Computed values

Q: What does PBEsol on HSE06 geometries give for Al$_{Si}$ in 4H-SiC (P6$_{3}$mc) (4H polytype, charge 0, spin 1/2, on the hexagonal site of Si, about C1 symmetry, nucleus: C with 3 Si at 1.85 to 1.86 Å and 1 Al at 2.01 Å, with the most spin) (remark: the cell is far too small for this state; sensitive to the k-mesh; rough, as it's sensitive to the k-mesh)?
A: The isotropic ¹³C hyperfine coupling a is 3.94 MHz and the axial ¹³C hyperfine coupling b (A∥ = a + 2b) is 6.97 MHz.

Q: What does PBEsol on HSE06 geometries give for O$_{C}$ in C (Fd$\bar{3}$m) (charge -1, spin 1/2, about Cs symmetry, nucleus: C with 3 C at 1.47 to 1.49 Å, with the most spin)?
A: The isotropic ¹³C hyperfine coupling a is 107 MHz, the axial ¹³C hyperfine coupling b (A∥ = a + 2b) is 46.3 MHz and the net spin on the atom (in its Voronoi cell) is 0.388 electrons.